Compound; Symmetry; Case; Method; Remark; Result; expt.
Ca2CrN3; P-1; (100) surface, 14.1 Å film; optB86b-vdW; -; E_vac − E_VBM 2.70 eV; -
MgAg2GeO4; I-4; (100) surface, 5.0 Å film; DFT-LDA; doubtful: it includes the strain energy of another functional's geometry; surface energy 0.95 J/m^2; -
Bi5SbSe2Te7; Cm; -; PET-OMat-S+D3(BJ) (machine-learned potential); -; atomic volume 32.1 A^3/atom; -
Zr₃NO; R-3; (0001) face, 20.8 Å film; SOGGA; -; work function 4.06 eV; -
Zn2InAl2; I4/mmm; -; HSE06 hybrid DFT; -; calculated band-gap energy 0.00 eV; -
calcium nickel indium germanide Ca₃NiIn₃Ge₂; P-62m; -; PET-OMat-S (machine-learned potential); -; atomic volume 23.1 A^3/atom; -
intermetallic Fe₃Sn; P6₃/mmc; -; PBEsol+SOC; -; "N(E) within ~0.2 eV of EF 0.647 states/eV per atom; max. atomic spin moment ms 2.210 μB; largest magnitude of the atomic orbital moment μL 0.058 μB"; ordered moment = 2.27 μB (D0_19, for Fe, 77 K)
Co2Pd2Ni; I4mm; (110) surface, 7.4 Å film; DFT (PBEsol); -; magnetization M 0.98 μB/atom; -